breaking of the Si-N bond by F⁻(aq) in silicon nitride modeled as the cluster Si(OH)3-N(SiH3)2, associative pathway, 3 additional explicit waters, etchant concentration 1 mol/L; r²SCAN-D4/SMD//B3LYP-D4 (remark: this method missed its lab check); ΔG of the reactant complex vs. separated reactants (25 °C) 1.7 kJ mol⁻¹; free energy of the Si–F bond-forming transition state TS1 relative to the isolated reactants at 25 °C 36.6 kJ mol⁻¹; Gibbs energy change from the separated reactants to the first intermediate (adduct) at 25 °C 23.3 kJ mol⁻¹; G(TS2) − G(separated reactants) for H transfer at 25 °C 65.9 kJ mol⁻¹; Gibbs free energy change from the separated reactants to the second intermediate, an adduct, at 25 °C 68.7 kJ mol⁻¹; G_rel of the product complex (25 °C, reference: infinitely separated reactants) -8.2 kJ mol⁻¹
nickel monoaluminide [Pm-3m], (112)[-1-11] shear loading, all other σij = 0; r²SCAN; strain energy at 21% shear strain 55.7 meV per atom; strain energy at 24.5% shear strain 71.8 meV per atom; strain energy at 28% shear strain 89.2 meV per atom; strain energy at 31.5% shear strain 107.9 meV per atom; strain energy at 35% shear strain 127.6 meV per atom; strain energy at 38.5% shear strain 148.5 meV per atom
β-Si3N4 [P63/m], Ga on Si's site, charge -1, no free-carrier scattering, 1e20 defects/cm³, 300 K, relaxation-time approximation; HSE06 (partly with r²SCAN force constants) + T-matrix and Boltzmann transport (remark: the same calculation in r2SCAN missed its lab check on dopants that give free carriers; the defect's scattering is probably a little low; this method makes the pure crystal's conductivity far too high); frequency up to which the spectral thermal conductivity integrates to 50% of κ_lat 3.2 THz; phonon mean free path ℓ at which the normalised accumulated κ is 50% 380 nm
IGZO [P2/m], Ag_Ga center, cation-ordered structure, total magnetic moment 1 μB for q = -1 and 0 μB for q = -2; DD-r²SCAN; mass-weighted atomic displacement between the relaxed -1 and -2 charge states 3.33 amu^½ Å; max. atomic displacement, -1/-2 0.33 Å
gas-phase reaction AlMeCl2(SMe2) → AlMeCl2 + Me2S; a collision-limit estimate on ωB97M-V//PBE0-D3(BJ) (remark: not checked against measurements); common logarithm of an upper bound on the high-pressure-limit rate constant in s⁻¹ at 200 °C 6.9; common logarithm of an upper bound on the high-pressure-limit rate constant in s⁻¹ at 300 °C 8.8; common logarithm of an upper bound on the high-pressure-limit rate constant in s⁻¹ at 400 °C 10.1
GeO2 (rutile), stress-free, space group P42/mnm, the ideal rutile cell's axes a ≤ b; LDA (remark: this method missed its lab check); lattice parameter a 4.382 Å; cell parameter along the b axis 4.382 Å; length of lattice vector c 2.867 Å; Vf.u. 27.52 Å^3
amorphous InGaO_x (In/Ga = 1/1), O atom (bonded to 2 In and 2 Ga at 1.83 to 2.47 Å), defect-free, melt-quenched sample 1; HSE06 on r²SCAN geometries (remark: such values missed their lab check; a learned potential made the glass); ¹⁷O quadrupolar coupling constant C_Q 4.17 MHz
CoAl [Pm-3m], free-standing 1.2 nm thick (110) film, 6 atomic layers, with 8.9 N atoms/nm² adsorbed in an ordered layer on the top face, 300 K, current along [1-10]; PBEsol (remark: not checked against measurements; the adsorbed layer is unstable against desorbing as molecules); width-normalized ballistic conductance at ΔEF = -0.2 eV 6.28 G₀/nm; width-normalized ballistic conductance at ΔEF = -0.1 eV 5.56 G₀/nm; width-normalized ballistic conductance at ΔEF = +0.1 eV 5.73 G₀/nm; width-normalized ballistic conductance at ΔEF = +0.2 eV 7.56 G₀/nm
the gas-phase ion-pair formation e⁻ + CFClBr → CFBr⁺ + Cl⁻ + e⁻; r²SCAN-D4//ωB97X-D3(BJ) (remark: not checked against measurements); 0 K thermochemical threshold energy 8.85 eV
gas-phase reaction Sc(NEtMe)3 + NH3 → Sc(NH2)(NEtMe)2 + HNEtMe; transition-state theory on ωB97M-V//PBE0-D3(BJ) (remark: not checked against measurements; the saddle lies below the separated products; the reactants first form a complex; the barrier from the reactants' complex may be much higher); log10 of the pseudo-first-order rate coefficient (s⁻¹) at 400 °C under 100 Pa of the co-reactant 6.6
zinc-blende SiGe [F-43m], Hg on Si's site, an ordered alloy, in its lowest form at each charge; DD-r²SCAN (remark: not checked against measurements); (−2/−1) charge transition level above the VBM 0.63 eV; pressure coefficient of the (-1/-2) transition level relative to the valence band maximum 3 meV/GPa; ∂(E_CBM − ε(-1/-2))/∂P -19 meV/GPa
amorphous In-Ga oxide (In:Ga = 1:5), Ga atom (bonded to 4 O; 3.08 Å from the defect) at interstitial H (charge +1; as a hydroxyl; nearest metals Ga at 2.5 Å, Ga at 2.5 Å, Ga at 2.7 Å, Ga at 2.8 Å and Ga at 3.1 Å); r²SCAN (remark: such values missed their lab check; a learned potential made the glass); quadrupole interaction constant C_Q of the ⁷¹Ga nucleus -15.7 MHz; EFG asymmetry parameter η 0.62
α-quartz silicon dioxide [P3221], Mg_Si–P_Si center, charge -1, C1 symmetry, local vibrational mode: the 2nd highest of 2, mainly a stretch of O-P, in a phonon gap; r²SCAN (remark: its lab check passed, but had no case like this); ω_harm 1021 cm^-1; ω_harm (¹⁶O→¹⁸O, one O at 1.56 Å from defect P) 992 cm^-1
amorphous Al2O3 film surface with an areal OH density of 7.2/nm², MoCl5 adsorbed on a full inhibitor layer of acetylacetone (enol) (bound by Hacac + OH* → C5H7O2* + H2O; 3.6 per nm²), less one molecule per cell,, lateral cell area: 1.11 nm²; HSE06-D3(BJ)//r²SCAN+rVV10 (remark: not checked against measurements; a better pose may have been missed; one patch of a glass that a learned potential made; the adsorbed precursor has a lower state, perhaps behind a barrier; the slab has a lower form); non-dissociative adsorption energy (negative if bound) -0.74 eV
Ru(0001), with a quarter layer of O in hcp hollows (2×2), surface Ru atom (bonded to O and 9 Ru, and to C of the adsorbate; 1.0 Å below the adsorbate-free surface's top heavy atom; one of 2 alike) beside the adsorbed product of the step ZnEt2 → ZnEt* + Et*, coverage 0.99 per nm²; PBEsol ΔSCF on r²SCAN+rVV10 geometries (remark: its lab check passed, but had no case like this; the product may have lower forms); Ru 3d5/2 core-level binding energy relative to EF (calibrated against one experimental peak) 280.18 eV; ΔEB(Ru 3d5/2) relative to the substrate line 0.19 eV
clean W(110), reaction Zr(NMe2)4 → C8H23N4Zr* + H* (by C-H scission; Zr(NMe2)4 = tetrakis(dimethylamido)zirconium) at a full inhibitor layer of aniline (bound by aniline → C6H6N* + ½ H2; 2.0 per nm²), less one molecule per cell,, 1.48 nm² slab cell, gas phase at 10 Pa; transition-state theory on rev-vdW-DF2//r²SCAN+rVV10 (remark: not checked against measurements; from a constrained structure, not a true saddle; with estimated vibrations); Arrhenius Ea of the reaction from the adsorbed state at 250 °C 0.22 eV; common logarithm of the forward reaction rate coefficient (per second, from the adsorbed state) at 250 °C 11.0; log kb (base 10, backward reaction, s⁻¹) at 250 °C -0.9; log10 of the reaction probability at 250 °C 0.0